{"formula": "sublimation 1/3 Ga3(CH2SiMe3)6(N3)3(s) → GaC8H22N3Si2(g) (CH2SiMe3 has SMILES C[Si](C)(C)[CH2-])", "case": "P-1 molecular crystal with 2 formula units in the primitive unit cell", "xc": "r2SCAN-D4//rev-vdW-DF2", "remark": "the same calculation in rev-vdW-DF2 missed its lab check on differences between like compounds", "ΔE_sub (static, no vibrations) [kJ/mol]": 147.5, "subl. enthalpy (298 K, ΔE_static − 2RT approximation) [kJ/mol]": 142.5}
{"formula": "yttrium substituting for zinc at the 180-degree domain wall on (21-30) in wurtzite ZnO", "case": "IDB* inversion domain boundary, kinks every 2½ unit cells, wall step by motion of these kinks, defect charge +1, 1 defect per 89 Å² of wall", "xc": "PBEsol on r2SCAN+rVV10 geometries", "remark": "not checked against measurements; uncorrected for its images' field, which can attract the wall", "Ea for the wall step through the defect, easier direction [eV]": 0.213, "Eb (wall step through the defect, harder direction) [eV]": 0.215, "overall DW propagation barrier across the defect site (easier direction) [eV]": 0.612, "overall activation energy for the domain wall to cross the defect, harder direction [eV]": 0.612}
{"formula": "zircon-type ZrSiO4", "case": "N at the O position neighboring F at the O position, charge +1, spin 1/2, about Cs symmetry, nucleus: Zr with 6 O at 2.05 to 2.25 Å, 1 N at 2.30 Å and 1 F at 2.34 Å, 2.3 Å from the atom with the most spin", "xc": "DD-PBE0 on HSE06 geometries", "⁹¹Zr nuclear quadrupole coupling constant (NQCC) [MHz]": -44.9, "Voronoi atomic spin population ρ [electrons]": -0.013}
{"formula": "hydroxylated rutile-SnO2(110) carrying 4.7 terminal OH nm⁻² and 4.7 bridging OH nm⁻²", "case": "reaction O-In(acac)2* + H2O → O-In(OH)(acac)* + Hacac (co-reactant's ligand exchange; following O-H* + In(acac)3 → O-In(acac)2* + Hacac; the grafted In is bonded to one O and one OH of the surface), 1.29 nm² supercell", "xc": "rev-vdW-DF2//r2SCAN+rVV10", "remark": "r2SCAN+rVV10 missed its lab check on barriers; a higher saddle may lie on the way; sensitive to the slab's thickness", "activation energy from the adsorbed state [eV]": 0.68, "transition-state energy relative to the separated reactants [eV]": -0.05}
{"formula": "clean Co(0001)", "case": "C atom (bonded to H and 2 C, and to 2 Co of the surface; one of 2 alike) of intact adsorbed (benzene)(1,3-cyclohexadiene)ruthenium, adsorbate coverage of 1.19 per nm²", "xc": "PBEsol ΔSCF on r2SCAN+rVV10 geometries", "remark": "its lab check passed, but had no case like this; partly dissociated, with a bond stretched by over 18%", "binding energy of the C 1s photoemission line (zero at the Fermi level, calibrated using one measured line) [eV]": 284.26}
{"formula": "α-quartz silica", "case": "interstitial Cu neighboring Ga at the Si position, defect charge of 0", "xc": "r2SCAN", "remark": "such values missed their lab check", "initial-state Si 2p core-level binding energy shift relative to the pristine crystal for an atom 4.1 Å from the defect center [eV]": 0.55}
{"formula": "NH3-assisted oxidation by H2O2 in water of the Si-Ge bond in a SiH(GeH3)2-GeH3 cluster representing SiGe", "case": "3 extra explicit H2O, preassociated etchant at 1 mol/L, multistep oxidation", "xc": "r2SCAN-D4/SMD//B3LYP-D4", "remark": "this method missed its lab check; ωB97M-V's barriers for Ge and SiGe are far above those from measured etch rates", "effective activation Gibbs energy at 25 °C (maximum rise above the lowest preceding minimum, reactants included) [kJ/mol]": 59.0, "log10(k_Eyring/s⁻¹) per bond at 25 °C with 1 mol/L pre-associated etchant": 2.5}
{"formula": "clean anatase TiO2(101) surface", "case": "reaction SiH3* → SiH2* + H* (further dissociation; following SiH3(NiPr2) → SiH3* + NiPr2*; the grafted Si is bonded to one O of the surface), 1.16 nm² supercell", "xc": "transition-state theory on HSE06-D3(BJ)//r2SCAN+rVV10", "remark": "not checked against measurements", "log10 k (k in s⁻¹) at 100 °C": 0.1, "log10 k (k in s⁻¹) at 200 °C": 2.7, "log10 k (k in s⁻¹) at 300 °C": 4.4, "log10 k (k in s⁻¹) at 400 °C": 5.6}
{"formula": "amorphous InGaZnO4 with 6.9 OH per nm²", "case": "reaction O-SnBr3* + H2O → O-SnBr2(OH)* + HBr (co-reactant's ligand exchange; following O-H* + SnBr4 → O-SnBr3* + HBr; the grafted Sn is bonded to three O of the surface), 1.16 nm² cell", "xc": "r2SCAN+rVV10", "remark": "one patch of a glass that a learned potential made; other bonds change too; the saddle may be that of another motion", "ΔE_ZPE of the intrinsic activation barrier (adsorbed state → TS) [eV]": -0.13, "zero-point vibrational contribution to the energy of the activated complex, relative to the separated reactants [eV]": -0.04}
{"formula": "H_i near the a-HfO2/a-SiO2 interface", "case": "site in a-HfO2 at 0.8 Å from interface no. 1, bound to 1 O in the +1 state and to 2 Hf in the -1 state", "xc": "HSE06", "remark": "one site in one model; a metastable level; the H stays a proton, with its electrons on the stack's own atoms; this method missed its lab check", "(0/-1) charge transition level above the VBM of amorphous SiO2 [eV]": 3.26, "trap level (0/-1) below EC of a-SiO2 [eV]": 4.22}
{"formula": "gas-phase conversion of Ti(OH)Cl3 to Ti(OH)2Cl2 via protonolysis by H2O with release of HCl", "xc": "ωB97X-D3(BJ)", "Ti-O bond length in the first product (bond formed by the reaction) [Å]": 1.77, "Ti-O Mayer BO (bond formed, product 1)": 1.14, "Hirshfeld atomic charge of titanium in product 1 [e]": 0.57, "r_H–Cl (new bond in product 2) [Å]": 1.28, "second-product Mayer bond order for the newly created H–Cl bond": 0.99}
{"formula": "OH/H-terminated Ge(100)-(2×1), one OH and one H per dimer with the OH all on one side of the row, with 3.1 OH per nm² replaced by Cl", "case": "1.28 nm² supercell", "xc": "HSE06//r2SCAN+rVV10", "remark": "r2SCAN+rVV10 missed its lab check on level shifts", "shift of the vacuum level from the unmodified surface, relative to the potential deep in the slab [eV]": 0.87}
{"formula": "arsenic vacancy near the HfO2/GaAs(110) interface", "case": "7.1 Å into the GaAs from interface 1, the upper (110) face of GaAs against HfO2, at a site bonded to 4 Ga, Fermi level at the VBM of GaAs, against grey As", "xc": "HISS", "remark": "one site in one model; not checked against measurements", "defect formation energy in charge state +3 [eV]": 2.99, "defect formation energy in charge state +2 [eV]": 3.25, "defect formation energy in charge state +1 [eV]": 3.20, "defect formation energy in charge state 0 [eV]": 4.18, "defect formation energy in charge state -1 [eV]": 5.06}
{"formula": "amorphous Ga-Zn mixed oxide with a molar Ga-to-Zn ratio of 5:1", "case": "O atom (bonded to 3 Ga; 3.51 Å from the defect) at interstitial H (charge +1; as a hydroxyl; nearest metals Ga at 2.4 Å, Zn at 2.5 Å, Zn at 2.5 Å, Ga at 2.6 Å and Ga at 2.8 Å)", "xc": "r2SCAN", "remark": "such values missed their lab check; a learned potential made the glass", "¹⁷O NMR quadrupolar coupling parameter C_Q [MHz]": 4.35, "quadrupolar asymmetry parameter ηQ": 0.42}
{"formula": "isolated Bi atom adsorbed at the B-type ledge of Ru(0001) (triangular microfacet geometry)", "xc": "r2SCAN+rVV10", "remark": "this method missed its lab check on barriers; the slab's magnetism may be an artefact", "Ea for hopping on the upper terrace [eV]": 0.188, "step-edge diffusion barrier (hopping along the step's foot) [eV]": 0.459, "Ea for step descent by hopping (initial state at the upper step edge) [eV]": 0.652, "Schwoebel barrier for hopping over the step edge (descent saddle less terrace saddle) [eV]": 0.578}
{"formula": "reaction of TaBr5 with Si2Cl6 to form Ta(SiCl3)Br4 and SiBrCl3 in the gas phase", "xc": "ωB97M-V//ωB97X-D3(BJ)", "remark": "not checked against measurements; an atom bridges the metal and another atom in the product", "ΔH of reaction at 298 K [kJ/mol]": 21.4, "molar Gibbs energy change on reaction at 100 °C and a pressure of 1 bar [kJ/mol]": 19.0, "molar Gibbs energy change on reaction at 200 °C and a pressure of 1 bar [kJ/mol]": 17.9, "molar Gibbs energy change on reaction at 300 °C and a pressure of 1 bar [kJ/mol]": 16.7, "molar Gibbs energy change on reaction at 400 °C and a pressure of 1 bar [kJ/mol]": 15.5}
{"formula": "clean Ta(110)", "case": "surface Ta atom (bonded to H and 10 Ta, and to C and Si of the adsorbate; 0.2 Å above the adsorbate-free surface's top heavy atom) beside reacted SiHMe3 (split into C3H9Si (on Ta) and H (on Ta)), adsorbate coverage of 0.81 per nm²", "xc": "r2SCAN+rVV10", "remark": "other products may be lower", "d_Ta-H [Å]": 2.17, "smallest bond length d(Ta–Ta) [Å]": 2.82, "length of the longest tantalum–tantalum bond [Å]": 3.35, "Ta–C bond length to the adsorbate [Å]": 2.66, "Ta–Si bond length to the adsorbate [Å]": 2.78}
{"formula": "4H-silicon carbide", "sg": "No. 186", "case": "interstitial F neighboring Mg at the Si position, 4H polytype, charge 0, spin 1/2, on the quasi-cubic site of Si, about Cs symmetry, nucleus: Mg with 1 F at 1.79 Å, 4 C at 2.02 to 2.29 Å and 3 Si at 2.56 to 2.64 Å, part of the defect, 2.19 Å from the atom with the most spin", "xc": "DD-PBE0 on HSE06 geometries", "remark": "the isotropic part lacks core polarization", "isotropic hyperfine constant a(²⁵Mg) [MHz]": 2.67, "axial component b of the ²⁵Mg hyperfine tensor (A∥ = A_iso + 2b) [MHz]": -2.84}
{"formula": "tetragonal strontium titanate", "case": "interstitial H neighboring Mg at the Ti position, charge -1, Cs symmetry, local vibrational mode: the highest of 3, mainly a stretch of O-H", "xc": "HSE06 at r2SCAN's lattice", "remark": "the perfect host has unstable modes in r2SCAN; rough, as the stretch pulls hard on its neighbours", "harmonic wavenumber ν̃ [1/cm]": 3580}
{"formula": "an extra Rh atom in amorphous SiO2 of low density", "case": "charge +1, Fermi level at mid-gap, mean over cells' lowest sites", "xc": "r2SCAN", "remark": "not checked against measurements; the glass is a bond-switching model", "E_sol vs. bulk Rh [eV]": 3.74, "solution energy relative to a free Rh atom [eV]": -1.67}
{"formula": "product complex of the gas-phase ligand exchange PtF6 + SiH3N(CH3)2 → Pt(N(CH3)2)F5 + SiH3F", "case": "triplet electronic state", "xc": "r2SCAN-D4//ωB97X-D3(BJ)", "remark": "not checked against measurements; strong spin-orbit coupling is left out", "enthalpy minus the summed enthalpies of the isolated reactants, all at 298 K [kJ/mol]": -354.5}
{"formula": "clean Rh(111)", "case": "ordered monolayer of the thiol C11H24S (R-SH → RS* + ½ H2, R = undecyl), molecules packed at 4.02 per nm², 1 to a cell", "xc": "rev-vdW-DF2", "remark": "this kind of calculation missed its lab check", "ML thickness (top atom of uncoated substrate to top atom of film, leaving out H) [Å]": 11.9}
{"formula": "Si0.5Ge0.5(100)-(2×1), with one H on each dimer atom", "case": "etch step (*Ge)(*Si)Ge(OH)2 + H2O(g) + H2O(g) → (*Ge)Ge(OH)3 + *SiH + H2O(g) (H2O breaking the Ge-Si back bond, with a second H2O as the proton's relay; once the site has reacted with 1 H2O), at the Ge that starts bonded to O at 1.79, O at 1.80, Si at 2.40 and Ge at 2.44 Å, whose 2.40 Å bond breaks, 1.22 nm² cell", "xc": "rev-vdW-DF2//r2SCAN+rVV10", "remark": "r2SCAN+rVV10 missed its lab check on barriers; a lower path may exist; one random arrangement of the alloy", "activation energy from the adsorbed state [eV]": 2.19, "transition-state energy relative to the separated reactants [eV]": 1.19, "activation energy of the reverse reaction starting from the adsorbed products [eV]": 1.38}
{"formula": "gas-phase dissociative ionization e⁻ + Ir(iPr-amd)(C2H4) → Ir(C2H4)⁺ + iPr-amd + 2 e⁻", "case": "iPr-amd: N,N'-diisopropylacetamidinato", "xc": "r2SCAN-D4//ωB97X-D3(BJ)", "remark": "not checked against measurements", "thermochemical threshold at 0 K [eV]": 11.26}